DFT results

Q: What does RPBE//rev-vdW-DF2 give for Ti(N(CH3)2)(NH3)Cp adsorbed on N/Ti-terminated TiN(100) (remark: the same calculation in rev-vdW-DF2 missed its lab check)?
A: The formation energy (against Ti(s), CH4(g), NH3(g) and H2(g)) is 7.89 eV.

Q: What does HSE06 give for near-interfacial V_O in an amorphous HfO<sub>2</sub>/InGaZn<sub>4</sub>O<sub>7</sub> bilayer, both layers amorphous (layer: amorphous HfO<sub>2</sub>, distance from interface 1: 1.0 Å, bonded atoms: 2 Hf + 1 Zn) (remark: one site in one model)?
A: The net spin moment (charge state 0) is 0.00 μB and the shortest distance across the vacancy, Zn-Hf (charge state 0) is 2.98 Å.